When p-toluidine adsorbed on a-SiO₂ (4.1 OH/nm²) (lateral cell area: 1.45 nm²) is calculated with optB88-vdW//r2SCAN+rVV10 (remark: not checked against measurements; one patch of a glass that a learned potential made; the slab has a lower form), the molecular E_ads, negative for exothermic adsorption is -1.37 eV.

When tetrakis(dimethylamido)titanium adsorbed on a full inhibitor layer of acetic acid (bound by AcOH + NH2* → C2H3O2* + NH3; 4.3 per nm²), less one molecule per cell, on amorphous Si₃N₄ film surface with NH₂ and NH site densities of 4.3 and 4.3 nm⁻², respectively (lateral cell area: 1.16 nm²) is calculated with r2SCAN+rVV10 (remark: not checked against measurements; one patch of a glass that a learned potential made; the slab has a lower form), the molecular E_ads, negative for exothermic adsorption is -0.88 eV.